Computed values

HSE06 hybrid DFT gives Lu3SbO7 (Cmcm) a magnetic moment of 0.00 μB/atom.

r2SCAN meta-GGA predicts that Cu6ZrO8 (Fm-3m) has a shear modulus μ of 43 GPa and an E-modulus of 117 GPa.

DFT (PBEsol) gives LiTb16P15 (Im-3m) a bulk modulus K of 87 GPa.

the study of adsorption in BEEF-vdW (on RPBE's structures) gives the (01-18) surface plane of Ti4CN3 (R-3m) a Bayesian error estimate σ for the adsorption energy of oxygen (BEEF-vdW) of 0.40 eV.

r²SCAN+rVV10 gives Y3SnN2 (P63/mmc) a volume of 18.5 Å^3/atom.

r2SCAN meta-GGA predicts that the (100) surface of Sr2RuNbO6 (I4/m) has an E_surf of 1.39 J m-2.

r2SCAN meta-GGA predicts that LaMo6Se8 (R-3) has a mass density of 7.00 g/cm^3, an energy relative to the most stable decomposition products of -16 meV/atom, a cohesion energy of 4.76 eV/atom and a density of states at the Fermi level of 0.51 per eV per atom.

r²SCAN+U+rVV10 predicts that trirutile MgSb2O6 has a shear modulus μ of 107 GPa and an E-modulus of 272 GPa.

r2SCAN meta-GGA predicts that Y2PdCu3 (Pmc21) (ISPIN = 1) has a mass density of 7.23 g/cm^3, a cohesion energy of 4.43 eV/atom and a density of states at the Fermi level of 0.714 per eV per atom.

r2SCAN meta-GGA predicts that Sr10MnRu4O20 (I4/mmm) has a shear modulus μ of 79 GPa and an E-modulus of 200 GPa.

r2SCAN meta-GGA gives Tb4TeS3 (P63/mmc) an elongation of the equilibrium morphology of 1.09, a flatness of the Wulff polyhedron of 1, a surface area fraction of the dominant form on the equilibrium crystal shape of 53 %, a Wulff-averaged surface energy of 0.90 J m-2, an E_form (5 nm NP) of -1.958 eV/atom and a sphericity (Wulff construction) of 0.95.

r²SCAN+U predicts that Cu5FeO8 (F-43m) has a largest atomic magnetic moment of 3.71 μ_B, a spontaneous magnetization of 0.25 T and a ferromagnetic stabilization energy relative to the lowest competing magnetic order of -89 meV per magnetic atom.